Calculations on CaCr3O4 (Pm-3n) with r²SCAN+U yield a ρ of 4.73 g/cm3.
With PBE, we obtain for BiAgSr (P6_3/mmc) a ρ of 7.23 g/cm3, an E_hull (compound itself excluded from the hull) of -56 meV atom⁻¹, an E_coh of 2.84 eV/atom and a density of states at the Fermi level of 0.04 per eV per atom.
Calculations on GaMnLiF7 (Cc) with r²SCAN+U yield a ρ of 4.01 g/cm3 and an E_hull (compound itself excluded from the hull) of 19 meV atom⁻¹.
With r2SCAN, we obtain for CdSbO2Cl (Cmcm) a ρ of 6.04 g/cm3, an E_hull (compound itself excluded from the hull) of 38 meV atom⁻¹ and an E_coh of 3.46 eV/atom.
With r²SCAN+U, we obtain for yttrium chromate(V) (YCrO4) (I4_1/a) a ρ of 4.83 g/cm3 and an E_hull (compound itself excluded from the hull) of 10 meV atom⁻¹.
Calculations on Rb2TeBr2F4 (I4/mmm) with r²SCAN+rVV10 yield a ρ of 3.70 g/cm3, an E_hull (compound itself excluded from the hull) of 74 meV atom⁻¹ and an E_coh of 3.33 eV/atom.
With r²SCAN+rVV10, we obtain for Bi2GeTe4 (R-3m) a ρ of 7.31 g/cm3, an E_hull (compound itself excluded from the hull) of 22 meV atom⁻¹ and an E_coh of 2.93 eV/atom. Measurements on it find a density of 7.54 g/cm³ (hexagonal, experimental density).
Calculations on Co2C3N6 (C2/m) with r²SCAN+rVV10 yield a ρ of 3.76 g/cm3, an E_hull (compound itself excluded from the hull) of 199 meV atom⁻¹ and an E_coh of 5.45 eV/atom.
With r2SCAN, we obtain for Mg2SbN3 (Aem2) a ρ of 4.15 g/cm3, an E_hull (compound itself excluded from the hull) of 67 meV atom⁻¹ and an E_coh of 3.85 eV/atom.
With r²SCAN+U, we obtain for lithium manganese(II) phosphate (LiMnPO4) (Cmcm) a ρ of 3.56 g/cm3. Experimentally, LiMnPO4 (lithiophilite, olivine type, Pnma) has a density of 3.44 g/cm³ (calculated from X-ray cell).
With r2SCAN, we obtain for Ruddlesden–Popper Ti3Gd2Na2O10 a ρ of 5.40 g/cm3 and an E_coh of 6.31 eV/atom.
Calculations on ScMgS2 (I4_1/amd) (nonmagnetic calculation) with r2SCAN yield a ρ of 3.13 g/cm3, an E_coh of 4.72 eV/atom and a density of states at the Fermi level of 0.42 per eV per atom.
With PBE, we obtain for LiBaMnO4 (P63) a ρ of 4.04 g/cm3, an E_hull (compound itself excluded from the hull) of 15 meV atom⁻¹ and an E_coh of 5.01 eV/atom.
Calculations on FeRb3O2 (P4_2/mnm) with r2SCAN yield a ρ of 3.78 g/cm3, an E_hull (compound itself excluded from the hull) of 33 meV atom⁻¹ and an E_coh of 3.29 eV/atom.
Calculations on P2S18 (P-1) with r²SCAN+D4 yield a ρ of 2.00 g/cm3 and an E_hull (compound itself excluded from the hull) of 43 meV atom⁻¹.
With PBE, we obtain for In2Co (Fddd) a ρ of 8.55 g/cm3, an E_hull (compound itself excluded from the hull) of 51 meV atom⁻¹, an E_coh of 3.18 eV/atom and a density of states at the Fermi level of 0.88 per eV per atom. In experiments on it, the density is 8.68 g/cm³ (CuMg2 type).
Calculations on GeSi2P4 (I-4) with r2SCAN yield a ρ of 3.06 g/cm3, an E_hull (compound itself excluded from the hull) of 42 meV atom⁻¹ and an E_coh of 3.92 eV/atom.
Calculations on MnLa2BaTe5 (I4/mcm) with PBE yield a ρ of 6.07 g/cm3 and an E_coh of 4.23 eV/atom.
Calculations on spinel Sn3N4 (Fd-3m) with PBE yield a ρ of 7.18 g/cm3 and an E_coh of 4.12 eV/atom. In experiments on it, the density is 7.42 g/cm³ (γ, spinel).
Calculations on PtCa2Si (Cmcm) with PBE yield a ρ of 5.67 g/cm3, an E_hull (compound itself excluded from the hull) of 53 meV atom⁻¹, an E_coh of 4.24 eV/atom and a density of states at the Fermi level of 0.25 per eV per atom.
With r2SCAN, we obtain for cesium hexachlororhenate(IV) (Cs2ReCl6) (Fm-3m) a ρ of 3.96 g/cm3, an E_hull (compound itself excluded from the hull) of -177 meV atom⁻¹ and an E_coh of 3.51 eV/atom.
Calculations on Cs2Se (P4/mmm) with rev-vdW-DF2 yield a ρ of 3.88 g/cm3 and an E_hull (compound itself excluded from the hull) of 96 meV atom⁻¹. Measurements on Cs2Se (phase not stated) find a density of 4.39 g/cm³ (pycnometric).
With r2SCAN, we obtain for InRbH2 (C2/m) a ρ of 3.24 g/cm3, an E_hull (compound itself excluded from the hull) of 42 meV atom⁻¹ and an E_coh of 2.15 eV/atom.
Calculations on MgNaI3 (C2/m) with r2SCAN yield a ρ of 3.99 g/cm3, an E_hull (compound itself excluded from the hull) of 39 meV atom⁻¹ and an E_coh of 2.60 eV/atom.